Computed values

Compound  Case  Functional  Remark  Result
α-cristobalite SiO2(101) with 4.9 single Si-OH groups per nm²  reaction Hf-O-H* + Hf(NMe2)4 → Hf-O-Hf(NMe2)3* + HNMe2 (next cycle's ligand exchange; following O-H* + HfCl4 → O-HfCl3* + HCl and then O-HfCl3* + H2O → O-HfCl2(OH)* + HCl and then O-HfCl2(OH)* + H2O → O-HfCl(OH)2* + HCl and then O-HfCl(OH)2* + H2O → O-Hf(OH)3* + HCl; the grafted Hf is bonded to one O and one OH of the surface), 1.63 nm² cell  HSE06-D3(BJ)//r2SCAN+rVV10  r2SCAN+rVV10 missed its lab check on barriers; a lower path may exist; other bonds change too  energy barrier measured from the adsorbed state 0.24 eV; E_TS − E(separated reactants) -1.78 eV; reverse activation barrier measured from the adsorbed final state 1.07 eV; overall energy barrier including desorption (largest rise from any state to a later one) 1.32 eV
gas-phase reaction SiCl3OCH(CH2N(CH3)2)(CH3) → CH3CHCHN(CH3)CH3 + SiCl3OH  -  rev-vdW-DF2//PBE0-D3(BJ)  the same calculation in ωB97M-V missed its lab check on main-group barriers  ΔH‡_298 (single step) 196.2 kJ mol⁻¹
(100) silicon with a 2×1 dimer reconstruction and every dimer atom singly H-terminated  etch step (*Si)2(*SiH)SiF + HF(g) + H2O(g) → (*Si)2SiF2 + *SiH2 + H2O(g) (HF breaking the Si-Si dimer bond, with H2O as the proton's relay; biaxially strained by -2%), 1.14 nm² cell  HSE06-D3(BJ)//r2SCAN+rVV10 with a ωB97M-V cluster correction  not checked against measurements  coadsorption energy E_coads of both reactant molecules (negative = bound) -0.73 eV; ΣE(isolated products) − ΣE(isolated reactants) -1.53 eV; E(adsorbed products) − E(separated reactants) -1.73 eV; desorption energy of the gas-phase product 0.20 eV
short-circuited Pt(001)/PbZr0.5Ti0.5O3(001)/Pt(001) capacitor with a tetragonal P4mm film  17 cation planes thick, ending in (Zr,Ti)O2, ordered alloy, fcc Pt strained to fit the film, abrupt single-domain model  HSE06 band edges on the r2SCAN+rVV10 line-up  this method missed its lab check  E_C − E_F at the interface that the polarisation points away from 1.75 eV; Φ_n (P pointing toward the interface) 1.33 eV; depth of the valence-band maximum below the electrode Fermi level (P away from the interface) 1.79 eV; hole barrier height for polarization directed toward the interface 2.20 eV
the gas-phase reaction WF6 + Si(OCH3)(OSiH3)3 → W(CH3O)F5 + SiF(OSiH3)3  second reactant: a molecular model of a methoxy group; surface modeled: silica  PBE0-D3(BJ)//ωB97X-D3(BJ)  not checked against measurements  Δ_rH(298 K) -54.2 kJ mol⁻¹
the reaction Al(CH3CH(CH2)CH3)F2* → AlF2* + CH3CH(CH2)CH3* on Al/Rh-terminated RhAl(110)  -  r2SCAN+rVV10//rev-vdW-DF2  the same calculation in rev-vdW-DF2 missed its lab check  E_TS − E_IS, with the adsorbed reactant as initial state 0.33 eV; apparent activation energy relative to the gas-phase reactant -1.95 eV
clean Si(001)-2×1 covered by a two-atomic-layer Ge overlayer  reaction Ge2H6(g) → GeH3* + GeH3* (dissociative adsorption; the two halves go to facing atoms of two dimer rows) at whichever two nearby dimer atoms give the lowest path (bare Ge and bare Ge), 2.36 nm² cell  rev-vdW-DF2//r2SCAN+rVV10  r2SCAN+rVV10 missed its lab check on barriers  energy barrier measured from the adsorbed state 0.67 eV; E_TS − E(separated reactants) 0.15 eV; reverse barrier 1.27 eV; E_a,overall (largest energy increase from any state to a later one) 0.67 eV
the reaction CH3NHCH* → CH3NHC* + H* on Cu(111)  -  r2SCAN+rVV10//rev-vdW-DF2  not checked against measurements  ΔE_r (each adsorbed species calculated separately) -0.07 eV